1. trigonal CdZnSSe (P3m1, trigonal), at the lattice parameters of HgZnSSe: GGA-PBEsol nearest-neighbor distance averaged over all atoms 2.453 Å, mean distance d<sub>avg</sub> of the 4 nearest atoms from the Cd site 2.572 Å